First-principles data

Stillinger-Weber (force field) run on W3MoS7Te, two-dimensional structure, biaxial strain ε∥ = -1.2% finished: strain energy Es = 3.757 meV atom⁻¹, mean in-plane 2D stress (positive = tensile) = -1.770 N/m
GGA-PBEsol run on rhombohedral Mg2GeSiO6 in R3, +1% equibiaxial strain in (0001) finished: strain energy Es = 2.785 meV atom⁻¹, average in-plane stress (σxx + σyy)/2 (tensile > 0) = 4.791 GPa
PET-OMat-S+D3(BJ) (machine-learned potential) run on tetragonal Pb9TiO11 in P4, -1.5% equibiaxial strain in (001) finished: strain energy Es = 2.251 meV atom⁻¹, average in-plane stress (σxx + σyy)/2 (tensile > 0) = -1.484 GPa
MACE-MPA-0 (machine-learned potential) run on rhombohedral Pb2SSe in R-3m, sheared by +3% between the [1-100] and [0001] axes finished: strain energy Es = 2.742 meV atom⁻¹, shearing stress = 1.027 GPa